HfSi (P63/mmc), (11-20) surface, 3.7 Å film
functional: PBE
surface energy per unit area: 1.45 J/m2

(110) TaW surface (Cmme), 7.9 Å thin film
functional: PBEsol
surface energy per unit area: 3.47 J/m2

WSiC2 (R3m), (11-20) surface, 6.2 Å film
functional: PET-OMat-S (machine-learned potential)
surface energy per unit area: 1.94 J/m2

(110) RuIrCo3 surface (I4mm), 7.4 Å thin film
functional: PBE
remark: doubtful: it includes the strain energy of another functional's geometry
surface energy per unit area: 2.85 J/m2

(11-20) AlInCO surface (P3m1), 8.7 Å thin film
functional: PW91
remark: doubtful: it includes the strain energy of another functional's geometry
surface energy per unit area: 0.18 J/m2

Ga2Al3NP4 (Cm), (010) surface, 7.4 Å film
functional: PBEsol
surface energy per unit area: 0.88 J/m2

InScSe3 (P63/mmc), (11-20) surface, 8.6 Å film
functional: PET-OMat-S (machine-learned potential)
surface energy per unit area: 0.13 J/m2

vanadium monoselenide (VSe) (P63/mmc), (10-10) slab, 12.7 Å thin film
functional: PBEsol
surface energy per unit area: 0.81 J/m2

(001) scandium aluminate perovskite surface (Pnma), 9.8 Å thin film
functional: MACE-MPA-0 (machine-learned potential)
surface energy per unit area: 1.59 J/m2

(100) Sr2InSbN4 surface (C2/m), 17.4 Å thin film
functional: WC
remark: doubtful: it includes the strain energy of another functional's geometry
surface energy per unit area: 1.94 J/m2

(101) ZrGeSb surface (P4/nmm), 3.5 Å thin film
functional: PBEsol
surface energy per unit area: 1.33 J/m2

(010) InGa2As3 surface (Imm2), 18.3 Å thin film
functional: PBE+D3
remark: doubtful: it includes the strain energy of another functional's geometry
surface energy per unit area: 0.75 J/m2

(001) FeB-type manganese monoboride surface (Pnma), 8.2 Å thin film
functional: PBE
surface energy per unit area: 3.25 J/m2

(001) TiCoSi surface (Pnma), 10.2 Å thin film
functional: LDA
surface energy per unit area: 3.19 J/m2

(010) MgZnO2 surface (Pmc21), 5.6 Å thin film
functional: LDA
remark: doubtful: it includes the strain energy of another functional's geometry
surface energy per unit area: 1.51 J/m2

(10-10) vanadium aluminum carbide MAX phase surface, 12.6 Å thin film
functional: MACE-MPA-0 (machine-learned potential)
surface energy per unit area: 2.99 J/m2

akimotoite (MgSiO3) (R-3), (0001) surface, 9.2 Å film
functional: PBE
surface energy per unit area: 0.96 J/m2

B2 CoAl (Pm-3m), (110) surface, 22.2 Å film
functional: PBE
surface energy per unit area: 2.12 J/m2

ecandrewsite (zinc metatitanate), (11-20) slab, 5.1 Å thin film
functional: SevenNet-0 (machine-learned potential)
surface energy per unit area: 0.84 J/m2

(110) L10 NiFe surface, 7.0 Å thin film
functional: MACE-MPA-0 (machine-learned potential)
surface energy per unit area: 2.57 J/m2

(100) Ti3Cr2N5 surface (C2/m), 8.4 Å thin film
functional: PET-OMat-S (machine-learned potential)
surface energy per unit area: 2.02 J/m2

cesium chloride (CsCl) (Pm-3m), (110) slab, 8.4 Å thin film
functional: PET-OMat-S (machine-learned potential)
surface energy per unit area: 0.14 J/m2

silver indium selenide (AgInSe2) (P4/nmm), (100) slab, 5.9 Å thin film
functional: r2SCAN
remark: doubtful: it includes the strain energy of another functional's geometry
surface energy per unit area: 0.57 J/m2

(010) CaZrCo4Si4 surface (C2/m), 7.6 Å thin film
functional: PBE
remark: doubtful: it includes the strain energy of another functional's geometry
surface energy per unit area: 2.13 J/m2

rock-salt ScN (Fm-3m), (001) surface, 4.5 Å film
functional: PET-OMat-S (machine-learned potential)
surface energy per unit area: 1.12 J/m2

(110) HfOs surface (Pm-3m), 4.6 Å thin film
functional: MACE-MPA-0 (machine-learned potential)
surface energy per unit area: 2.35 J/m2

(100) marcasite-type copper diselenide surface, 7.5 Å thin film
functional: PBEsol
surface energy per unit area: 0.58 J/m2

GeSiO4 (P21/c), (010) surface, 6.5 Å film
functional: rigid-ion Morse (force field)
surface energy per unit area: 1.86 J/m2

(100) YFe2B2 surface (I4/mmm), 7.2 Å thin film
functional: vdW-DF-cx
remark: doubtful: it includes the strain energy of another functional's geometry
surface energy per unit area: 2.82 J/m2

GeSc2SeTe3 (Imm2), (010) surface, 5.7 Å film
functional: MACE-MPA-0 (machine-learned potential)
surface energy per unit area: 0.15 J/m2

(010) HfTiNbN3 surface (Imm2), 4.4 Å thin film
functional: vdW-DF
remark: doubtful: it includes the strain energy of another functional's geometry
surface energy per unit area: 1.24 J/m2

niobium (Nb), (001) slab, 13.2 Å thin film
functional: EAM (force field)
surface energy per unit area: 2.36 J/m2
experiment: Nb (Im-3m): mean surface energy = 2.1 J/m² (high temperature, printed temperature unit doubtful)